r²SCAN+rVV10 predicts that dimethylbis(methylcyclopentadienyl)hafnium adsorbed on clean Ru(0001) surface (1.57 nm² periodic slab model) (remark: the adsorbed molecule has a nearly broken bond) has a shortest adsorbate–surface Hf–Ru distance (Hf of the adsorbate, Ru of the surface) of 2.60 Å, a shortest adsorbate–surface C–Ru distance (C of the adsorbate, Ru of the surface) of 2.16 Å, a maximum adsorption-induced Hf–C bond stretching in the molecule of 60 % and a total Bader charge of the adsorbed molecule of -0.12 e.